α-Si3N4 in P31c, #159, C interstitial (C_i), in the growth that favours it most, with chemical potentials relative to the elements of 0 eV for C by r2SCAN with HSE06 band edges (remark: a lower state may be missing; an unsure finite-size correction; not checked against measurements) => E_f(q = +4, E_F = E_VBM) 2.64 eV, E_f(q = +3, E_F = E_VBM) 2.85 eV
monoclinic ZrO2, migration of the H interstitial, path: the lowest for long-range travel within one plane, charge +1 by DFT (PBEsol) (remark: a rival form or path lies close; not checked against measurements) => pressure derivative of the migration barrier, dE_m/dP 1.5 Å³, ∂E_m/∂ε_biax in the (001) plane, tensile strain positive -6 meV/%, strain sensitivity of the diffusion (migration) barrier, ∂E_m/∂ε, uniaxial stress along [100], tension positive 3 meV/%
vacancy-compensated Be-doped Pca2₁ HfO2, Be on 3.12% of cation sites and vacancies on 1.56% of O sites, (001) film at -2% biaxial strain, one quasi-random Hf31BeO63 cell, single domain, axis 1 the long one and 3 along the polarization as counted from fluorite by r2SCAN+rVV10 (remark: not checked against measurements) => piezoelectric constant e33 -1.08 C m⁻², piezoelectric constant e31 -0.87 C m⁻², piezoelectric constant e32 -1.51 C m⁻², piezoelectric constant e15 0.03 C m⁻², piezoelectric constant e24 0.74 C m⁻²
polar dissociation of an isolated TiF(OH)3 molecule to Ti(OH)3⁺ and F⁻ by electron impact by PBE0-D3(BJ)//ωB97X-D3(BJ) (remark: not checked against measurements) => thermochemical onset at 0 K 9.80 eV
the gas-phase reaction SbBr3 + HF → SbFBr2 + HBr by CCSD(T)//PBE0-D3(BJ) (remark: not checked against measurements; the barrier from the reactants' complex may be much higher) => one-step activation enthalpy at 298 K relative to the separated reactants 69.5 kJ/mol
perovskite cell of 4 SrTiO3 units with co-substitution of 1 Sr by La and 1 Ti by Al, lowest arrangement found, (110) film at 0% biaxial strain, space group P1, pseudocubic axes a ≤ b, single domain at 0 K and fixed strain by DFT (LDA) (remark: the same calculation in r2SCAN+rVV10 missed its lab check; for one orientation of the dopants; the cell is polar, so this may be a frozen ferroelectric's response; omits the quantum motion that keeps real SrTiO3 non-polar) => isotropic average of the static dielectric tensor 86.2, static k value in the film thickness direction 98.5, static ε_r (E ∥ a) 79.7, zero-frequency dielectric constant for E ∥ b 130, static dielectric tensor component ε_cc 48.9
TiO2 in the rutile structure with Ge occupying 1 of the Ti sites in 8 formula units, (110) film clamped to the lattice of MoO2, space group Cm, the ideal rutile cell's axes a ≤ b by r2SCAN+rVV10 (remark: not checked against measurements; for one orientation of the dopants; undoped rutile TiO2 comes out much too soft; includes local shifts around the defects) => average a-axis polar displacement of titanium atoms 0.025 Å, average b-axis polar displacement of titanium atoms 0.025 Å, average c-axis polar displacement of titanium atoms 0.003 Å, P_ion (formal charges) 0.8 μC/cm2
the product complex of the gas-phase ligand exchange SnCl2 + Al(CH3)3 → Sn(CH3)Cl + Al(CH3)2Cl, singlet by ωB97X-D3(BJ) => Al-Cl internuclear distance for the bond formed in going from reactants to products 2.29 Å, Al–Cl Mayer BO (bond made in the reaction) 0.64
fluorinated α-Al2O3(0001) with a bridging F coverage of 15.3 per nm², in which 2.2 O per nm² have been replaced by 2 F each, 1.37 nm² cell by HSE06//r2SCAN+rVV10 (remark: a rebuilt layer, which a real surface needn't reach) => ΔV_vac relative to the unmodified surface, referenced to the bulk-like potential in the slab interior 0.58 eV
methylated a-SiO2 representing SiOCH, with surface densities of 2.8 nm⁻² for Si-CH3 and 1.4 nm⁻² for OH, reaction OH* + MeSO3H → O3SMe* + H2O (MeSO3H = methanesulfonic acid), 1.45 nm² cell, gas at 10 Pa by transition-state theory on ωB97M-V//r2SCAN+rVV10 (remark: r2SCAN+rVV10 missed its lab check on sticking probabilities; a higher saddle may lie on the way; a lower path may exist; one patch of a glass that a learned potential made; the saddle covers only part of the step; the slab may have a lower form) => log10 of net reaction events per site per second at 150 °C, disregarding competing reactions -1.3, log10 of net reaction events per site per second at 250 °C, disregarding competing reactions -1.3, log10 of net reaction events per site per second at 350 °C, disregarding competing reactions -1.3, log10 of net reaction events per site per second at 450 °C, disregarding competing reactions -1.3
gas-phase reaction RuO4 + SiF(OH)(OSiH3)2 → RuO3(OSiF(OSiH3)2)(OH), second reactant: a molecular model of a silanol beside a fluoride; surface modeled: silica by ωB97X-D3(BJ) (remark: a species has a lower, rearranged form) => Hirshfeld charge of the ruthenium atom in the product 1.08 e
gas-phase bond fission of C3F3 yielding CFCCF + F, parent molecule: trifluoropropargyl radical by CCSD(T)//ωB97X-D3(BJ) (remark: not checked against measurements; a ground state's spin is unsure) => dissociation energy at 0 K 4.57 eV
aqueous reaction with reactants H2O and GeF2(SiH3)2 and products GeF2(OH)(SiH3) and SiH4, undissociated molecules at 1 mol/L in pure water, no explicit solvent by ωB97M-V/SMD//B3LYP-D4 (remark: checked against only a few measurements) => reaction Gibbs energy Δ_rG at 25 °C -40.2 kJ/mol, electronic energy difference ΔE_el (products minus reactants) -22.5 kJ/mol
antiperovskite Y3TlC, r2SCAN structure by r2SCAN + SOC + Boltzmann transport with a constant mean free path (remark: not checked against measurements; its Fermi surface is small, so slight doping could change this greatly) => transverse orbital magnetoresistance Δρ/ρ at Bλ = 100 T nm (averaged over three axes) 7.9 %, transverse orbital magnetoresistance Δρ/ρ at Bλ = 1000 T nm (averaged over three axes) 250 %, orbital Δρ/ρ (B ∥ I, three-axis average, Bℓ = 100 T nm) 2.8 %, orbital Δρ/ρ (B ∥ I, three-axis average, Bℓ = 1000 T nm) 17 %
the reaction 4/3 AlH3(N(CH3)3)(g) + MoCl4(g) → Mo(s) + 4/3 AlCl3(g) + 4/3 N(CH3)3(g) + 2 H2(g) by r2SCAN+rVV10//rev-vdW-DF2 (remark: this method missed its lab check, putting depositions too far uphill) => ΔE_elec of reaction -3.29 eV, free energy of reaction, ΔG_r, at 200 °C and a partial pressure of 1 bar for each gas -4.64 eV, free energy of reaction, ΔG_r, at 300 °C and a partial pressure of 1 bar for each gas -4.90 eV, free energy of reaction, ΔG_r, at 400 °C and a partial pressure of 1 bar for each gas -5.16 eV
HfO2 (amorphous) contacted on both sides by TiN(001), O atom (bonded to 3 Hf at 2.12 to 2.42 Å and 1 Ti at 2.14 Å; 2.5 Å from the defect's centre; 2.2 Å into the amorphous HfO2 from the electrode's outer plane) at an O vacancy (4.3 Å into the amorphous HfO2 from the electrode's outer plane) in a stack by LAK ΔSCF on r2SCAN geometries (remark: atoms' shifts narrowly missed their lab check; one small model of the interface; the stack has a lower, rebuilt form) => O 1s core-level shift relative to the same atom in the defect-free structure 0.01 eV
bare amorphous HfO2 surface, reaction [C2H6N]* + MoCl5 → Cl* + [C2H6N]MoCl4* at a full inhibitor layer of (dimethylamino)trimethylsilane (bound by SiMe3(NMe2) → SiC3H9* + C2H6N*; 0.8 per nm²), 1.19 nm² cell, gas at 10 Pa by transition-state theory on HSE06-D3(BJ)//r2SCAN+rVV10 (remark: not checked against measurements; from a constrained structure, not a true saddle; one patch of a glass that a learned potential made; the true top may be higher; with estimated vibrations) => log10 of net reaction events per site per second at 250 °C, disregarding competing reactions -7.7, log10 of net reaction events per site per second at 400 °C, disregarding competing reactions -3.1, log10 of net reaction events per site per second at 550 °C, disregarding competing reactions -0.4
InGaZnO4 (amorphous, low density, 4.75 g/cm³), In atom (bonded to 5 O at 2.04 to 2.27 Å), defect-free, quenched sample 3 by LAK on r2SCAN geometries (remark: such values missed their lab check, which had only other elements; a learned potential made the glass) => ¹¹⁵In C_Q -138 MHz
clean Pt(111) surface, one impact of a neutral 14.3 eV Xe atom, incident at 45° from the normal, on a line that passes 0.88 Å from Pt at the top and 1.29 Å from Pt at the top, slab at 0 K, depths below the host's highest atom, negative above it by r2SCAN molecular dynamics (remark: one trajectory, not a mean) => depth z of the projectile 1.3 fs into the simulation -4.23 Å, depth z of the projectile 16.5 fs into the simulation -3.73 Å, depth z of the projectile 30.6 fs into the simulation -3.27 Å, depth z of the projectile 44.8 fs into the simulation -2.81 Å, depth z of the projectile 59.1 fs into the simulation -2.35 Å, depth z of the projectile 73.9 fs into the simulation -1.92 Å
wurtzite ZnO in P63mc, Ga on Zn's site next to a vacancy of Zn, charge 0, spin 1/2, about C1 symmetry, nucleus: Ga with 4 O at 1.80 to 1.90 Å, part of the defect, 4.77 Å from the atom with the most spin by r2SCAN on HSE06 geometries => ⁶⁹Ga quadrupole coupling constant -20.9 MHz, integrated spin magnetization in the atom's Voronoi volume 0.000 electrons
amorphous In-Ga oxide (In:Ga = 1:2), O atom (neighbours Ga at 1.94 Å (which has 5 O), In at 2.04 Å (3 O), In at 2.29 Å (7 O); 4.13 Å from the defect) at an O vacancy (charge +1; the missing O was bonded to 1 In and 2 Ga; nearest metals Ga at 1.5 Å, Ga at 2.1 Å, In at 2.2 Å, Ga at 3.4 Å and Ga at 3.4 Å) by LAK on r2SCAN geometries (remark: a learned potential made the glass; this form is never the stable one in HSE06) => atomic s spin population ρ_s in the PAW sphere 0.002 electrons, p spin population ρ_p inside the atom's PAW sphere 0.058 electrons
amorphous SiO2 sandwiched between TiN(001) electrodes, with extra oxygen at an areal density of 1.7 atoms/nm², interface 1 by DFT (PBEsol) (remark: one small model of the interface; the same calculation in HSE06 failed its lab check on electron barriers) => hole barrier height from the Fermi level to the oxide VBM 3.44 eV
gaseous RhCp(CO)(NMe3), name: carbonyl(cyclopentadienyl)(trimethylamine)rhodium by binary-encounter-Bethe (BEB) theory on Hartree-Fock orbitals with an ωB97M-V threshold (remark: not checked against measurements; Hartree-Fock's electronic state may differ from DFT's) => electron-impact total ionization cross section (TICS) at 8 eV 0.552 Å², electron-impact total ionization cross section (TICS) at 10 eV 1.40 Å², electron-impact total ionization cross section (TICS) at 12 eV 2.72 Å², electron-impact total ionization cross section (TICS) at 15 eV 5.07 Å², electron-impact total ionization cross section (TICS) at 20 eV 10.7 Å², electron-impact total ionization cross section (TICS) at 30 eV 19.8 Å²
gas-phase ion-pair formation e⁻ + SH(NEt2) → SH⁻ + NEt2⁺ (rearranged) + e⁻ by B2GP-PLYP-D3(BJ)//ωB97X-D3(BJ) (remark: not checked against measurements) => thermochemical onset at 0 K 5.32 eV
diamond-cubic Ge in Fd-3m, #227, migration of the Be interstitial, path: the lowest for long-range travel, charge +2 by DFT (r2SCAN) (remark: this method missed its lab check) => hydrostatic component of the migration elastic dipole, saddle vs orientation-averaged minimum, positive for lattice expansion -1.3 eV
CH3CH2CH3 adsorbed on Rh(111) by r2SCAN+rVV10//rev-vdW-DF2 (remark: the same calculation in rev-vdW-DF2 missed its lab check; the slab's lower magnetic state isn't used) => adsorption energy ΔE_ads (exothermic negative) -0.58 eV, formation energy relative to CH4(g) and H2(g) 0.93 eV
single Rh atom adsorbed on clean NiAl(110) by rev-vdW-DF2 (remark: the same calculation in r2SCAN+rVV10 missed its lab check on barriers) => hopping diffusion barrier E_hop along the lowest-barrier direction 0.489 eV
aqueous conversion of [Bi(C2H3N3)(H2O)7]³⁺ (square antiprismatic, singlet, ligand bound by 1 ring N, protonated at ring N) to [Bi(C2H3N3)(H2O)8]³⁺ (capped square antiprismatic, singlet, ligand bound by 1 ring N, protonated at ring N), balanced by liquid water; ligand, in any protonation state: 1,2,4-triazole by r2SCAN-D4/SMD//B3LYP-D4 with no outer waters (remark: not checked against measurements) => standard free energy change ΔG° at 25 °C 13.5 kJ/mol
reaction CHC* → CH* + C* on Co/Si-terminated CoSi(100) precovered with 12.8 Si per nm², 1.17 nm² cell by harmonic transition-state theory on r2SCAN+rVV10//rev-vdW-DF2 (remark: the same calculation in rev-vdW-DF2 missed its lab check on clean surfaces' barriers; the surface itself rearranges; the barrier may be too high, as the path starts above the reactants' lowest state; the products may have a lower form, or attract; the slab's lower magnetic state isn't used) => log10 of the reverse rate constant in s⁻¹ at 300 °C, per site at unit coverages 5.5
neutral aqueous hydrolysis of Si(OSiH3)2(OCH3)–OSiH3 (a cluster mimicking SiO2) at the Si–O bond, 3 further explicit waters, in pure water, associative path by ωB97M-V/SMD//B3LYP-D4 (remark: this method missed its lab check; the change with temperature is unreliable) => ΔG‡(80 °C, largest rise from reactants or any earlier minimum) 95.7 kJ/mol, common logarithm of the transition-state theory (TST) rate per bond per second in pure water at 80 °C -1.3, ΔG‡(160 °C, largest rise from reactants or any earlier minimum) 112.2 kJ/mol, common logarithm of the transition-state theory (TST) rate per bond per second in pure water at 160 °C -0.6
HF2⁻-induced splitting of Si(GeH3)F2-GeH3 (SiGe model cluster) at its Si–Ge bond under aqueous conditions, 3 further explicit waters, etchant at 1 mol/L, an alternative to the lowest path found, associative path by r2SCAN-D4/SMD//B3LYP-D4 (remark: this method missed its lab check; ωB97M-V's barriers for Ge and SiGe are far above those from measured etch rates) => ΔG‡(25 °C, largest rise from reactants or any earlier minimum) 34.2 kJ/mol
gaseous CuCp(PMe3), name: (cyclopentadienyl)(trimethylphosphine)copper by ωB97X-D3(BJ) => zero-point vibrational energy 5.414 eV